DFT-PBEsol predicts that the (001) surface of SnGe3 (Cmcm) (6.3 Å film, hydrogen-capped) has an E_surf with the bulk solid and H2 molecules as reference states of 0.353 J/m².
PET-OMAD-S (machine-learned potential) predicts that the monoclinic Ge5Si (001) surface (C2/m, no. 12) (10.2 Å film, hydrogen-capped) has an E_surf with the bulk solid and H2 molecules as reference states of 0.467 J/m².
DFT-PBEsol gives the monoclinic SnGe (100) surface (P21, no. 4) (12.6 Å film, hydrogen-capped) an E_surf with the bulk solid and H2 molecules as reference states of 0.529 J/m².
hybrid DFT (HSE06) gives the monoclinic SnGe5 (010) surface (P21/m, no. 11) (8.2 Å film, hydrogen-capped) (remark: doubtful: it includes the strain energy of another functional's geometry) an E_surf with the bulk solid and H2 molecules as reference states of 0.287 J/m².
DFT (r2SCAN) gives the Si-I (311) surface (13.1 Å film, hydrogen-capped) an E_surf with the bulk solid and H2 molecules as reference states of 0.392 J/m².